Calculated properties

[DFT-LDA] C3H6O in P21/c: mean electron effective mass = 3.05 electron masses
[DFT-LDA] Ag6Ni in R-3m (remark: doubtful: it includes the strain energy of another functional's geometry): formation energy = 0.18 eV per atom
[r2SCAN+rVV10] VMoW2Te8 in P3m1, +0.75% equibiaxial strain in (0001): largest spin moment on one atom = 1.235 μB, energy relative to the unstrained cell = 1.299 meV/atom, mean in-plane stress, positive in tension = 1.073 GPa
[HSE06 hybrid DFT] tin telluride (SnTe) in P63/mmc (remark: doubtful: it includes the strain energy of another functional's geometry): formation energy = -0.21 eV per atom [measured: SnTe (Fm-3m): formation enthalpy = -15.04 kcal/mol]